Computed values

## Ti diffusion along the Σ5 (310)[001] symmetric tilt grain boundary in bcc Mo
RPBE results
remark: the same calculation in r2SCAN missed its lab check
segregation energy from its most stable site in bulk Mo (negative if bound): 0.06 eV